[HSE06] Mg₃SeS₂ (space group #36): calculated band gap = 4.2 eV
[r²SCAN] Chevrel-phase YbMo₆S₈, (112̄0) surface (remark: on (11−20), C next to Mo, H to Mo and S): barrier to splitting adsorbed CH4 in r2SCAN = 1.48 eV, barrier to splitting gaseous CH4 in r2SCAN = 1.231 eV, transition-state energy for splitting CH4 in r2SCAN = 1.23 eV
[r²SCAN] Sc4ZrV23Ge24 (space group C2), (11-1) surface: surface energy = 1.8 J/m²
[r²SCAN] Nb₃Mo₃SnSi (space group #146): volume = 17 Å³ per atom
[r²SCAN] Pd₂InSe₃ (space group #164), (0001) surface: work function = 4.7 eV
[r2SCAN+rVV10] CdAl₄As₄S (space group #160), V_S⁰ center, S-rich: formation energy = 3.2 eV
[r2SCAN+rVV10] TaTe₄ (space group #130), Oᵢ center: binding energy of one added O atom = 1.24 eV, volume that one added O atom takes up = 8.6 Å³, change of the cell's net moment with one O atom added = 0.00 μB
[r²SCAN] Bi2MnScO6 (space group C2/c): magnetic moment = 0.0 μB per atom
[r²SCAN] ErNi₄B (space group #191): shear modulus = 86 GPa, Young's modulus = 223 GPa
[r2SCAN+U] BaSrNiWO₆ (space group #129): density = 7.33 g/cm³, energy above competing phases = 4 meV/atom
[r²SCAN] Cu14ZnIn (space group P4/mmm): shear modulus = 49 GPa, Young's modulus = 133 GPa
[r²SCAN] CaBe2P2 (space group P-3m1): formation energy = -0.9 eV per atom
[r²SCAN] MnCo₃Ga₂ (space group #129): bulk modulus = 183 GPa
[r²SCAN] MgNbFe₄ (space group #216), (1 1 1) surface: surface energy = 2.1 J/m²
[r²SCAN] Cu₃Au₄Ga (space group #51): adsorption energy of COOH by r2SCAN = -0.60 eV, adsorption energy of HCOO by r2SCAN = -1.45 eV, adsorption energy of COOH less that of HCOO by r2SCAN = 0.85 eV
[r²SCAN] Y₈TcSi₇O₂₈ (space group #1): density = 4.19 g/cm³, energy above competing phases = 61 meV/atom, cohesive energy = 6.79 eV/atom
[r²SCAN] Zr4CN3 (space group Cmmm): shear modulus = 169 GPa, Young's modulus = 416 GPa
[r²SCAN] Ba₃AlO₅ (space group #62): magnetic moment = 0.0 μB per atom
[r²SCAN] Sc₄ZnGa₃ (space group #166): magnetic moment = 0.0 μB per atom
[RPBE] PrZnGe (space group #194), (101̄4) surface (remark: on (10−14), N next to Pr, H to Ge and Pr): barrier to splitting gaseous NH3 in RPBE = 0.36 eV, barrier to splitting adsorbed NH3 in RPBE = 1.04 eV, transition-state energy for splitting NH3 in RPBE = 0.362 eV, energy of NH3's fragments side by side in RPBE = -0.74 eV
[r2SCANh] Y₈Sc₁₈SnN₂₇ (space group #164): calculated band gap = 0.0 eV
[r2SCAN+rVV10] CuGe₇As₈Te₂₀ (space group #1): calculated band gap = 0.0 eV
[HSE06] Cu₂Al₂Te₃Se (space group #5): calculated band gap = 2.1 eV
[r²SCAN] Mn₄Ni₁₅Sb (space group #123): formation energy = -0.2 eV per atom